First-principles data

Ba1 Zn2 [Imma] | r²SCAN | magnetic moment 0.00 μB per atom
La1 S2 Y1 [R-3m] | r²SCAN | magnetic moment 0.00 μB per atom
Cl12 Li2 Pb1 Zn3 [P-31m] | r²SCAN | magnetic moment 0.00 μB per atom
C1 P2 Ti2 [R-3m] | r²SCAN | magnetic moment 0.00 μB per atom
Li3 O4 Sb1 [P2/c] | r²SCAN | magnetic moment 0.00 μB per atom
Ca2 Cl2 Te1 [P-3m1] | r2SCAN+rVV10 | magnetic moment 0.00 μB per atom
rock-salt SnAs | GGA-PBE | magnetic moment 0.00 μB per atom
Ce1 Ga2 Pt1 [Cmcm] | r²SCAN | magnetic moment 0.00 μB per atom
F12 Mg1 Sb2 [R-3] | r2SCAN+rVV10 | magnetic moment 0.00 μB per atom
P1 Sc1 Se1 [Pnma] | r2SCAN+rVV10 | magnetic moment 0.00 μB per atom
Cs1 Pb2 Pt1 Rh1 [I-4m2] | GGA-PBE | magnetic moment 0.00 μB per atom
Ni4 Pb1 Tb1 [F-43m] | r²SCAN (remark: 4f moments left out) | magnetic moment 0.00 μB per atom